Computed values

BaTa2O6 (barium metatantalate) (C2/m, No. 12) by r2SCAN+D3(BJ)-ATM (remark: doubtful) -> directionally averaged hole effective mass (harmonic mean) 1.288 m_e
RbMg4Sb3 (P4/mmm, No. 123) by r²SCAN -> directionally averaged hole effective mass (harmonic mean) 0.563 m_e
Sr2Y2AgAuSe2Te4 (Amm2, No. 38) by r²SCAN -> directionally averaged hole effective mass (harmonic mean) 0.324 m_e, largest normal-mode wavenumber at the simulation cell's Brillouin-zone center 171.4 cm^-1, energy relative to the composition-weighted average of SrYAuSeTe2 and SrYAgSeTe2 in their Cmcm forms -0.529 meV per atom
Cs3RbCu2P2 (Pm) by r²SCAN -> directionally averaged hole effective mass (harmonic mean) 1.030 m_e, largest normal-mode wavenumber at the simulation cell's Brillouin-zone center 340.3 cm^-1
Cs2SiClBr5 (I4mm, No. 107) by TASK (remark: doubtful) -> directionally averaged hole effective mass (harmonic mean) 1.896 m_e
BaCuBiTe3 (P21/m) by AK13 (remark: doubtful) -> directionally averaged hole effective mass (harmonic mean) 1.157 m_e
SrZrPb2O7 (C2, No. 5) by GGA-PBEsol -> directionally averaged hole effective mass (harmonic mean) 2.036 m_e, arithmetic mean of the Voigt and Reuss shear moduli 50.03 GPa, Hill Young's modulus EH 129.7 GPa, polycrystalline Poisson's ratio ν (Hill average) 0.296, longitudinal wave velocity of the polycrystalline aggregate 4.753 km/s
Sr2Hf2ZrO8 (C2/m, No. 12) by GGA-PBEsol -> directionally averaged hole effective mass (harmonic mean) 2.411 m_e, arithmetic mean of the Voigt and Reuss shear moduli 49.55 GPa, Hill Young's modulus EH 130.2 GPa, largest normal-mode wavenumber at the simulation cell's Brillouin-zone center 641.9 cm^-1, energy relative to the composition-weighted average of Sr2Hf3O8 and Sr2Zr3O8 in their C2/m forms 2.256 meV per atom, polycrystalline Poisson's ratio ν (Hill average) 0.314
PbCdTe2 (P3m1, No. 156) by r2SCAN+rVV10 -> directionally averaged hole effective mass (harmonic mean) 0.612 m_e
TlHSe (I4mm, No. 107) by vdW-DF2 (remark: doubtful) -> directionally averaged hole effective mass (harmonic mean) 0.514 m_e
Li6BiSb (Pmmn, No. 59), 2 + 2 superlattice by r²SCAN -> directionally averaged hole effective mass (harmonic mean) 0.278 m_e
K2BeO2 (I4/mmm, No. 139) by LDA -> directionally averaged hole effective mass (harmonic mean) 2.131 m_e
SrPtH2 (R-3m, No. 166) by WC -> directionally averaged hole effective mass (harmonic mean) 0.434 m_e
YScF6 (Fm-3m, No. 225) by LDA (remark: doubtful) -> directionally averaged hole effective mass (harmonic mean) 3.749 m_e
Ba4SbTe2I (I4/mmm, No. 139) by MS1 -> directionally averaged hole effective mass (harmonic mean) 0.464 m_e
half-Heusler ZrRuTe by LDA -> directionally averaged hole effective mass (harmonic mean) 0.685 m_e, arithmetic mean of the Voigt and Reuss shear moduli 68.23 GPa, Hill Young's modulus EH 179.8 GPa, c11 259.6 GPa, c12 116.9 GPa
SrGeSSe (P4/mmm, No. 123) by GGA-PBEsol -> directionally averaged hole effective mass (harmonic mean) 0.112 m_e, arithmetic mean of the Voigt and Reuss shear moduli 31.19 GPa, Hill Young's modulus EH 79.06 GPa, c11 96.37 GPa, c12 48.74 GPa
SrSnN2 (I-42d, No. 122) by r²SCAN -> directionally averaged hole effective mass (harmonic mean) 0.739 m_e, largest normal-mode wavenumber at the simulation cell's Brillouin-zone center 676.2 cm^-1
Rb6Te2SeS (P3, No. 143) by r2SCAN+SOC (remark: doubtful) -> directionally averaged hole effective mass (harmonic mean) 2.348 m_e
Sr4As2HBr (R-3m, No. 166) by LDA -> directionally averaged hole effective mass (harmonic mean) 0.720 m_e
HfSn2S3Se3 (R3, No. 146) by LDA (remark: doubtful: the gap is so narrow that the bands may be inverted) -> directionally averaged hole effective mass (harmonic mean) 0.482 m_e
CsTaOBrCl3 (P1, No. 1) by GGA-PBEsol (remark: doubtful) -> directionally averaged hole effective mass (harmonic mean) 1.790 m_e
Sc3In3GaN7 (R3m, No. 160) by r²SCAN -> directionally averaged hole effective mass (harmonic mean) 0.492 m_e
Cs2NaTaTe3Se (Cm, No. 8) by GGA-PBEsol -> directionally averaged hole effective mass (harmonic mean) 0.720 m_e, arithmetic mean of the Voigt and Reuss shear moduli 5.34 GPa, Hill Young's modulus EH 14.12 GPa, largest normal-mode wavenumber at the simulation cell's Brillouin-zone center 273.4 cm^-1, energy relative to the composition-weighted average of Cs2NaTaSe4 and Cs2NaTaTe4 in their I-42m forms -1.171 meV per atom, polycrystalline Poisson's ratio ν (Hill average) 0.323